Simulation summary

PET-OMat-S+D3(BJ) (machine-learned potential) gives PdRb2H6 (Fm-3m) an isotropic aggregate VP of 2.866 km s⁻¹, a S-wave velocity of the polycrystalline material of 1.523 km s⁻¹ and a θD from elastic constants of 198.8 K.
DFT (PBEsol) gives MgTiRh4Zn2 (I-4m2) an isotropic aggregate VP of 5.655 km s⁻¹, a S-wave velocity of the polycrystalline material of 2.984 km s⁻¹ and a θD from elastic constants of 415.4 K.